Calculated properties

crystal; symmetry; theory; remark; result
Sr3Ca4; Immm, No. 71; DFT (r2SCAN); -; "average Bader charge of Sr 0.77 e; average Bader charge of Ca -0.58 e"
Cs3CrS3; Cmce, No. 64; r²SCAN+rVV10; -; volume per atom 34 A^3/atom
Y2AuZn; P4/mmm, No. 123; DFT (r2SCAN); -; "absorptive part of the interband relative permittivity at 3 eV 10; absorptive part of the interband relative permittivity at 5 eV 4.9"
Sb2Se; P21/m, No. 11; r²SCAN+rVV10; -; volume per atom 29 A^3/atom
FeV4O12; P1, No. 1; r²SCAN+U; -; "elastic constant C44 20.9 GPa; elastic constant C55 25.6 GPa; elastic constant C66 26.4 GPa; elastic constant C14 -1.3 GPa; elastic constant C15 -1.2 GPa; elastic constant C16 -0.6 GPa"
YSc2Ni4Ge4; Immm, No. 71; DFT (r2SCAN); -; "average Bader charge of Y 1.68 e; average Bader charge of Sc 1.58 e; average Bader charge of Ni -0.40 e; average Bader charge of Ge -0.80 e"
C15H12AgN3O3S; P-1, No. 2; r²SCAN+rVV10 shifted to the HSE06 gap; -; "589 nm refractive index along an indicatrix axis inclined at 39° to b 1.74; index of refraction at 589 nm for light polarized 42° from the c-axis 1.97; refractive index at 589 nm for light polarized at 35° to a 2.11"
YAl2Sn2; Cmcm, No. 63; DFT (r2SCAN); -; "σ_abs/V for a small spherical nanoparticle in water at λ = 400–700 nm 9.4 μm²/μm³; σ_abs/V for a small spherical nanoparticle in water at λ = 700–1350 nm 2.3 μm²/μm³"
RbBaTaSe4; P21/m, No. 11; r²SCAN+rVV10; -; "energy above the ground-state hull 0.0 meV/atom; cohesive energy 4.70 eV atom⁻¹; D_calc 5.06 g/cm3; formation energy E_f calculated with spin–orbit coupling (SOC) -1.532 eV atom⁻¹"
Ba2U2O7; Imma; r²SCAN+U; -; volume per atom 17 A^3/atom
CsVHP3O10; C2/c, No. 15; r²SCAN+U; -; "G 34.8 GPa; elastic modulus 86.3 GPa; Poisson's ratio 0.24; D_calc 3.23 g/cm3; bulk modulus −V(∂P/∂V) 48.9 GPa; elastic anisotropy (universal index) 2.1"
YZr2Ga2; P4/mbm, No. 127; DFT (r2SCAN); -; "magnetic moment on the yttrium atom 0.17 μB; magnetic moment on the zirconium atom 0.23 μB"
CaMgCdCl6; P-31c, No. 163; hybrid DFT (HSE06); -; computed energy band gap 5.8 eV
Sr6YGa(BO3)6; R-3, No. 148; r²SCAN shifted to the HSE06 gap; -; "long-wavelength refractive index 1.72; high-frequency dielectric constant 2.96; index of refraction n for 589 nm light 1.74; double refraction at long wavelengths 0.008; birefringence Δn at 589 nm 0.009; Abbe no. 65"
WP2O7; Pa-3, No. 205; r²SCAN+U; -; valence-band separation E_v1 − E_v2 within the VBM spin channel 0.00 eV
Sc3Au2Zn2; Cmmm, No. 65; DFT (r2SCAN); metallic, and in good metals electrons carry most of the heat; "B/G ratio 2.51; v_l 4.21 km s⁻¹; shear wave velocity 2.15 km s⁻¹; average elastic wave velocity v_m 2.41 km s⁻¹; Debye temperature θ_D 272 K; minimum lattice thermal conductivity κ_min 0.68 W/(m K)"